Ca₃AlAsO₃ in P6₃/mmc by PBEsol -> E_form -2.26 eV/atom
NaRbK₂OI₂ in I4mm by SCAN+rVV10 -> E_form -1.58 eV/atom
Mg4AuTl in I422 by PBEsol -> E_form -0.17 eV/atom
Ni₂CuIn in P4/mmm by r²SCAN+rVV10 -> E_form -0.07 eV/atom
KLaSrF₆ in P3 by PET-MAD-S 1.6 (machine-learned potential) (remark: doubtful) -> E_form -4.13 eV/atom
ZrSnPtS6 in Cm by r²SCAN+D3(BJ) -> E_form -0.96 eV/atom
HfTiSe4 in C2/m by r²SCAN+rVV10 -> E_form -1.41 eV/atom
SrAu2Te2 in P-3m1 by r²SCAN+D3(BJ) -> E_form -0.75 eV/atom
Ti₂NAs in P6₃/mmc by r2SCAN -> E_form -1.44 eV/atom
AuAg2In in I-4m2 by r2SCAN -> E_form -0.12 eV/atom
La₃Y in Pm3̄m by PBEsol -> E_form 0.01 eV/atom
TiRhCuPb in F4̄3m by RPA@r²SCAN -> E_form -0.24 eV/atom